NaO6YZr2 (space group Amm2), at 1.5 GPa by PBE => volume 14.1 Å³/atom
CsCl-type nickel monoaluminide, -0.75% biaxial strain in the (111) plane by EAM (force field) => energy relative to the unstrained cell 1.474 meV/atom, mean in-plane stress, positive in tension -2.814 GPa
rocksalt titanium mononitride, +1.5% biaxial strain in the (110) plane, other dimensions held by PET-OMat-S (machine-learned potential) (remark: without LO-TO splitting) => highest zone-center phonon frequency 465 cm-1
AuCo2 (space group I4/mmm) by SevenNet-0 (machine-learned potential) => elastic constant C44 58.99 GPa, Poisson's ratio (Hill average) 0.333, longitudinal speed of sound in a polycrystal 3.759 km/s, transverse speed of sound in a polycrystal 1.879 km/s, elastic Debye temperature 263.5 K
ordered WS1.5Se0.5, two-dimensional crystal, +2% uniaxial strain along a shortest lattice vector by r²SCAN (remark: doubtful) => electron affinity 3.80 eV
Se2Te2VW (space group P3m1) by SevenNet-0 (machine-learned potential) (remark: doubtful: it includes the strain energy of another functional's geometry) => formation energy -0.43 eV/atom
NaSr2O6Br (space group Fm-3m) by PBEsol => volume 12.4 Å³/atom
AgAl3Ni (space group P3m1), +2.4% biaxial strain in the (0001) plane by PBE => strain normal to the (0001) plane -0.957 %